Simulation summary

Crystal  Case  Theory  Calculated band gap [eV]
BaZnAl3  thin (100)-oriented layer, approx. thickness 13 Å, Mg instead of the outermost Zn  HSE06  0.0